DFT results

dielectric-dependent PBE0 gives the TaO₁.₅₂N₀.₆₅/GaN interface (remark: a learned potential made the glass) a calculated gate dielectric bandgap of 3.813 eV.

dielectric-dependent PBE0 gives the Si₀.₈Ta₀.₂O₁.₅₃N₀.₃₈/GaSb interface (remark: a learned potential made the glass; this method failed its lab check) a calculated gate dielectric bandgap of 6.364 eV.

dielectric-dependent PBE0 predicts that the Al₀.₉Si₀.₁O₁.₁₃N₀.₂₈/GaN interface (remark: a learned potential made the glass) has a calculated gate dielectric bandgap of 6.080 eV.

dielectric-dependent PBE0 gives amorphous BaSiO3 on Si (remark: a learned potential made the glass; this method failed its lab check) a calculated gate dielectric bandgap of 6.904 eV.